Simulation summary

the gas-phase dissociation AlH(AsH3) → Al(AsH3) + H | B2GP-PLYP-D3(BJ)//ωB97X-D3(BJ) (remark: not checked against measurements; the neutral has a lower form) | bond dissociation energy at 0 K: 2.92 eV
the gas-phase dissociation EtOH → CH3CHOH + H, parent molecule: ethanol | CCSD(T)//ωB97X-D3(BJ) (remark: not checked against measurements) | bond dissociation energy at 0 K: 4.02 eV